At the r²SCAN level, the point defect Vac_La^{0} in Al5LaRh (space group P4/mmm) (cell size N_atoms = 28) shows a mean outward shift of the defect site's first shell of neighbours of -0.153 Å and a largest shift of a host atom of 0.199 Å.

At the r²SCAN level, the point defect Vac_Se^{0} (site 3 of 3) in Sc6Se5Sn (space group C2/m) (cell size N_atoms = 36) shows a mean outward shift of the defect site's first shell of neighbours of 0.039 Å and a largest shift of a host atom of 0.070 Å.

At the r²SCAN level, the point defect Vac_W^{0} (next to 6 C) in CNTaW (space group P-6m2) (cell size N_atoms = 32) shows a mean outward shift of the defect site's first shell of neighbours of 0.097 Å and a largest shift of a host atom of 0.181 Å.

At the r²SCAN level, the point defect Y_Au^{0} (next to 4 Al, 5 Au and 1 Y) in Al4Au8Y (space group P-1) (cell size N_atoms = 26) shows a mean outward shift of the defect site's first shell of neighbours of 0.067 Å and a largest shift of a host atom of 0.489 Å.

At the r2SCAN+D3(BJ) level, the point defect Vac_Se^{0} (site 2 of 4) in HfPt2Se8Ti (space group P2/m) (cell size N_atoms = 24) shows a mean outward shift of the defect site's first shell of neighbours of 0.035 Å and a largest shift of a host atom of 0.047 Å.

According to r²SCAN, the point defect Vac_Co^{0} (site 1 of 3) in Co7Pd (space group P-6m2) (cell size N_atoms = 24) has a mean outward shift of the defect site's first shell of neighbours of -0.019 Å and a largest shift of a host atom of 0.024 Å.

At the r²SCAN level, the point defect Vac_S^{0} (site 1 of 3) in HgS3TeZn3 (space group R3m) (cell size N_atoms = 32) shows a mean outward shift of the defect site's first shell of neighbours of -0.387 Å and a largest shift of a host atom of 2.083 Å.

According to r²SCAN, the point defect Vac_Zr^{0} (site 2 of 3) in C2Sn2TiZr3 (space group P3m1) (cell size N_atoms = 32) has a mean outward shift of the defect site's first shell of neighbours of 0.113 Å and a largest shift of a host atom of 0.113 Å.